crystal & case & functional & remark & result \\
\hline
amorphous Al2O3 with 7.2 OH per nm² & reaction O-H* + MoOF4 → O-MoOF3* + HF at a full inhibitor layer of acetylacetone (enol) (bound by Hacac + OH* → C5H7O2* + H2O; 3.6 per nm²), less one molecule per cell,, 1.11 nm² cell, gas at 10 Pa & transition-state theory on HSE06-D3(BJ)//r2SCAN+rVV10 & not checked against measurements; from a constrained structure, not a true saddle; one patch of a glass that a learned potential made; the slab has a lower form; the top may be a constrained point on the way into the layer; with estimated vibrations & E$_a$(from adsorbed state, 400 °C) in the Arrhenius rate law 0.76 eV; log10 of the rate constant from the adsorbed state in s⁻¹ at 400 °C 7.6; log10 of the rate constant of the reverse reaction in s⁻¹ at 400 °C 4.5; log10 of the fraction of impinging molecules that react at 400 °C -2.3 \\
clean tungsten (110) surface & reaction Ru(EtCp)2 → C14H17Ru* + H* (by C-H scission; Ru(EtCp)2 = bis(ethylcyclopentadienyl)ruthenium) at a full inhibitor layer of aniline (bound by aniline → C6H6N* + ½ H2; 2.0 per nm²), less one molecule per cell,, 1.48 nm² periodic slab, gas held at 10 Pa & transition-state theory on r2SCAN+rVV10 & not checked against measurements; with estimated vibrations & E$_a$(from adsorbed state, 250 °C) in the Arrhenius rate law 0.40 eV; log10(A / s⁻¹) for the reaction from the adsorbed state at 250 °C 13.1; log10 of the rate constant from the adsorbed state in s⁻¹ at 250 °C 9.2; log10 of the rate constant of the reverse reaction in s⁻¹ at 250 °C 3.9; log10 of the fraction of impinging molecules that react at 250 °C 0.0 \\
amorphous SiO$_2$ film surface with an areal OH density of 4.1/nm² & reaction [C2HN3]H* + RuO4 → [C2HN3]ORuO2(OH)* at a full inhibitor layer of 1,2,4-triazole (bound by triazole + OH* → C2H2N3* + H2O; 3.4 per nm²), less one molecule per cell,, 1.45 nm² periodic slab, gas held at 10 Pa & transition-state theory on HSE06-D3(BJ)//r2SCAN+rVV10 & not checked against measurements; from a constrained structure, not a true saddle; one patch of a glass that a learned potential made; the slab has a lower form; with estimated vibrations & E$_a$(from adsorbed state, 250 °C) in the Arrhenius rate law 0.73 eV; log10 of the rate constant from the adsorbed state in s⁻¹ at 250 °C 4.1; log10 of the rate constant of the reverse reaction in s⁻¹ at 250 °C -14.6; log10 of the fraction of impinging molecules that react at 250 °C -7.1 \\
bare Mo(110) & reaction MoCl5 → MoCl4* + Cl* at a full inhibitor layer of butanethiol (bound by BuSH → C4H9S* + ½ H2; 5.9 per nm²), 1.54 nm² cell, gas at 10 Pa & transition-state theory on optB88-vdW//r2SCAN+rVV10 & not checked against measurements; each molecule is taken to wait as the bound ion; from a constrained structure, not a true saddle; the adsorbed precursor is ionized, so this holds only at about one per cell; the inhibitors move aside, over an unknown barrier; the top may be a constrained point on the way into the layer; with estimated vibrations & E$_a$(from adsorbed state, 400 °C) in the Arrhenius rate law 2.06 eV; log10 of the rate constant from the adsorbed state in s⁻¹ at 400 °C -3.1; log10 of the forward rate per site in s⁻¹ at 400 °C, ignoring the reverse reaction -5.5 \\
amorphous Si2N2O with 1.7 NH2, 3.4 OH and 3.4 NH per nm² & reaction O-H* + GeH4 → O-GeH3* + H2, 1.18 nm² cell, gas at 10 Pa & transition-state theory on rev-vdW-DF2//r2SCAN+rVV10 & this method missed its lab check on sticking probabilities; its edge-sharing tetrahedra may be unusually reactive; one patch of a glass that a learned potential made; the slab has a lower form & E$_a$(from adsorbed state, 250 °C) in the Arrhenius rate law 1.38 eV; log10 of the rate constant from the adsorbed state in s⁻¹ at 250 °C -2.2; log10 of the rate constant of the reverse reaction in s⁻¹ at 250 °C -4.4; log10 of the fraction of impinging molecules that react at 250 °C -15.2 \\
clean ruthenium (0001) surface & reaction Hf(NMe2)4 → C8H23HfN4* + H* (by C-H scission; Hf(NMe2)4 = tetrakis(dimethylamido)hafnium) at a full inhibitor layer of iodoethane (bound by EtI → C2H4* + I* + ½ H2; 2.5 per nm²), less one molecule per cell,, 1.57 nm² periodic slab, gas held at 10 Pa & transition-state theory on optB88-vdW//r2SCAN+rVV10 & not checked against measurements; the inhibitors move aside, over an unknown barrier; with estimated vibrations & E$_a$(from adsorbed state, 250 °C) in the Arrhenius rate law 0.24 eV; log10 of the rate constant from the adsorbed state in s⁻¹ at 250 °C 10.8; log10 of the fraction of impinging molecules that react at 250 °C -4.1 \\
Cu$_2$O(100) slab with 5.6 bridge-bonded OH per nm² (native Cu oxide model) & reaction O-H* + HfCl4 → O-HfCl3* + HCl at a full inhibitor layer of butylphosphonic acid (bound by BuPO3H2 + OH* → PC4H10O3* + H2O; 5.6 per nm²), less one molecule per cell,, 1.43 nm² periodic slab, gas held at 10 Pa & transition-state theory on rev-vdW-DF2//r2SCAN+rVV10 & not checked against measurements; from a constrained structure, not a true saddle; the reference layer relaxed to a lower form; the true top may be higher; with estimated vibrations & E$_a$(from adsorbed state, 250 °C) in the Arrhenius rate law 1.51 eV; log10 of the rate constant from the adsorbed state in s⁻¹ at 250 °C -2.0; log10 of the fraction of impinging molecules that react at 250 °C -15.4 \\
amorphous Si3N4 with 4.3 NH2 and 4.3 NH per nm² & reaction [C4H11O3Si]* + Ru(tmm)(CO)3 → [C4H11O3Si]Ru(tmm)(CO)2* + CO (Ru(tmm)(CO)3 = tricarbonyl(trimethylenemethane)ruthenium) at a full inhibitor layer of butyltrihydroxysilane (bound by Si(nBu)(OH)3 + NH2* → SiC4H11O3* + NH3; 3.4 per nm²), 1.16 nm² cell, gas at 10 Pa & transition-state theory on HSE06-D3(BJ)//r2SCAN+rVV10 & not checked against measurements; its edge-sharing tetrahedra may be unusually reactive; one patch of a glass that a learned potential made; the slab has a lower form; with estimated vibrations & E$_a$(from adsorbed state, 250 °C) in the Arrhenius rate law 2.24 eV; log10 of the rate constant from the adsorbed state in s⁻¹ at 250 °C -8.1; log10 of the rate constant of the reverse reaction in s⁻¹ at 250 °C 8.9; log10 of the fraction of impinging molecules that react at 250 °C -21.6 \\
bare TiN(100) surface & reaction Ru(EtCp)(dmpd) → Ru(dmpd)* + EtCp* (Ru(EtCp)(dmpd) = (2,4-dimethylpentadienyl)(ethylcyclopentadienyl)ruthenium) at a full inhibitor layer of acetylacetone (enol) (bound by Hacac → C5H7O2* + ½ H2; 3.4 per nm²), 1.78 nm² periodic slab, gas held at 10 Pa & transition-state theory on r2SCAN+rVV10 & not checked against measurements; a surface atom is drawn up, over an unknown barrier; from a constrained structure, not a true saddle; its electronic state is in doubt; with estimated vibrations & E$_a$(from adsorbed state, 250 °C) in the Arrhenius rate law 5.28 eV; log10(A / s⁻¹) for the reaction from the adsorbed state at 250 °C 13.9; log10 of the rate constant from the adsorbed state in s⁻¹ at 250 °C -37.0; log10 of the fraction of impinging molecules that react at 250 °C -51.1 \\
amorphous HfO$_2$ film surface with an areal OH density of 6.7/nm² & reaction [C2H5O]* + HfI4 → I* + [C2H5O]HfI3 at a full inhibitor layer of ethanol (bound by EtOH + OH* → C2H5O* + H2O; 5.9 per nm²), 1.19 nm² periodic slab, gas held at 10 Pa & transition-state theory on HSE06-D3(BJ)//r2SCAN+rVV10 & not checked against measurements; from a constrained structure, not a true saddle; one patch of a glass that a learned potential made; the products lie above the transition state; with estimated vibrations & E$_a$(from adsorbed state, 250 °C) in the Arrhenius rate law 0.17 eV; log10 of the rate constant from the adsorbed state in s⁻¹ at 250 °C 10.4; log10 of the fraction of impinging molecules that react at 250 °C 0.0 \\
2×1-reconstructed Si(100) with both atoms of each dimer terminated by one Cl apiece & reaction Cl* + PH3 → PH2* + HCl, 1.18 nm² periodic slab, gas held at 10 Pa & transition-state theory on r2SCAN+rVV10 & this method missed its lab check on sticking probabilities & E$_a$(from adsorbed state, 250 °C) in the Arrhenius rate law 0.86 eV; log10(A / s⁻¹) for the reaction from the adsorbed state at 250 °C 10.0; log10 of the rate constant from the adsorbed state in s⁻¹ at 250 °C 1.7; log10 of the rate constant of the reverse reaction in s⁻¹ at 250 °C 12.0; log10 of the fraction of impinging molecules that react at 250 °C -11.3 \\
clean platinum (111) surface & reaction MoCl5 → MoCl4* + Cl* at a full inhibitor layer of ethanol (bound by EtOH → C2H5O* + ½ H2; 4.2 per nm²), less one molecule per cell,, 1.67 nm² periodic slab, gas held at 10 Pa & transition-state theory on rev-vdW-DF2//r2SCAN+rVV10 & not checked against measurements; from a constrained structure, not a true saddle; the inhibitors move aside, over an unknown barrier; with estimated vibrations & E$_a$(from adsorbed state, 400 °C) in the Arrhenius rate law 0.51 eV; log10 of the rate constant from the adsorbed state in s⁻¹ at 400 °C 9.4; log10 of the rate constant of the reverse reaction in s⁻¹ at 400 °C 9.6; log10 of the forward rate per site in s⁻¹ at 400 °C, ignoring the reverse reaction 3.7 \\
amorphous TiO2 with 4.1 OH per nm² & reaction O-H* + Ru(tmm)(CO)3 → O-Ru(CO)3(tmm·H)* (Ru(tmm)(CO)3 = tricarbonyl(trimethylenemethane)ruthenium), 1.46 nm² cell, gas at 10 Pa & transition-state theory on optB88-vdW//r2SCAN+rVV10 & r2SCAN+rVV10 missed its lab check on sticking probabilities; one patch of a glass that a learned potential made & E$_a$(from adsorbed state, 250 °C) in the Arrhenius rate law 1.04 eV; log10 of the rate constant from the adsorbed state in s⁻¹ at 250 °C 2.3; log10 of the rate constant of the reverse reaction in s⁻¹ at 250 °C -0.1; log10 of the forward rate per site in s⁻¹ at 250 °C, ignoring the reverse reaction -2.3 \\
clean copper (111) surface & reaction RuO4 → RuO3* + O* at a full inhibitor layer of iodoethane (bound by EtI → C2H5* + I*; 2.7 per nm²), less one molecule per cell,, 1.48 nm² periodic slab, gas held at 10 Pa & transition-state theory on r2SCAN+rVV10 & not checked against measurements; with estimated vibrations & E$_a$(from adsorbed state, 250 °C) in the Arrhenius rate law 0.73 eV; log10(A / s⁻¹) for the reaction from the adsorbed state at 250 °C 13.2; log10 of the rate constant from the adsorbed state in s⁻¹ at 250 °C 6.2; log10 of the rate constant of the reverse reaction in s⁻¹ at 250 °C 10.6; log10 of the forward rate per site in s⁻¹ at 250 °C, ignoring the reverse reaction 4.2 \\
native cobalt oxide, modelled as wurtzite CoO(0001) with 5.7 bridging OH/nm² & reaction MoF6 → MoF5* + F*, 1.40 nm² periodic slab, gas held at 10 Pa & transition-state theory on HSE06-D3(BJ)//r2SCAN+rVV10 & r2SCAN+rVV10 missed its lab check on sticking probabilities; a higher saddle may lie on the way; a lower path may exist; includes a rearrangement of the surface; other bonds change too; the saddle may be that of another motion & E$_a$(from adsorbed state, 250 °C) in the Arrhenius rate law 0.39 eV; log10 of the rate constant from the adsorbed state in s⁻¹ at 250 °C 9.3 \\
bare C54 TiSi$_2$(001) surface & reaction Ru(tmm)(CO)3 → Ru(tmm)(CO)2* + CO* (Ru(tmm)(CO)3 = tricarbonyl(trimethylenemethane)ruthenium) at a full inhibitor layer of trimethoxy(propyl)silane (bound by Si(nPr)(OMe)3 → SiC5H13O2* + CH3O*; 1.3 per nm²), 1.57 nm² periodic slab, gas held at 10 Pa & transition-state theory on optB88-vdW//r2SCAN+rVV10 & not checked against measurements; from a constrained structure, not a true saddle; the inhibitors move aside, over an unknown barrier; the slab has a lower form; the top may be a constrained point on the way into the layer; with estimated vibrations & E$_a$(from adsorbed state, 250 °C) in the Arrhenius rate law 0.39 eV; log10 of the rate constant from the adsorbed state in s⁻¹ at 250 °C 9.7; log10 of the rate constant of the reverse reaction in s⁻¹ at 250 °C 6.5; log10 of the forward rate per site in s⁻¹ at 250 °C, ignoring the reverse reaction 2.7 \\